Simulation summary

HSE06 on r2SCAN geometries run on SiC [P6₃mc], interstitial O at the Si core of the basal 90° Shockley partial, 4H polytype, Burgers vector 1/3⟨1-100⟩, line along ⟨11-20⟩, glide plane (0001), core structure: glide set, with the single-period reconstruction, one defect per 12.3 Å of line (remark: the same calculation in r2SCAN missed its lab check in Si; the clean core has a lower form, which was corrected for) finished: binding energy to the dislocation (positive if they attract, charge 0) = 3.59 eV
DFT (PBEsol) run on rutile GeO2 [P42/mnm], W migration by the interstitial mechanism, path: the lowest for long-range travel along one line, charge +3 (remark: a rival form or path lies close; the supercell may bias an open shell's anisotropy; not checked against measurements) finished: lowest principal value of the saddle's elastic dipole less the ground state's orientation average (positive if it expands the crystal) = -23.0 eV, middle principal value of the saddle's elastic dipole less the ground state's orientation average (positive if it expands the crystal) = -12.4 eV, highest principal value of the saddle's elastic dipole less the ground state's orientation average (positive if it expands the crystal) = 14.6 eV